Calculated properties

With a mean-field microkinetic model on optB88-vdW//rev-vdW-DF2 (worse than guessing on published processes), we obtain for thermal ALD of Ru on Ru(10-11) from Ru(C6H6)(chd), then O2 (doses: 10 Pa for 2 s then 100 Pa for 10 s, with 5 s purges, chd: 1,3-cyclohexadiene) (remark: this model missed its lab check; the model has no sink for the precursor's carbon, so any that stays limits growth; saturation is unsure, as dense layers rebuild the surface; self-limited growth) a net Ru growth per cycle (400 °C) of 2.1 atoms/nm².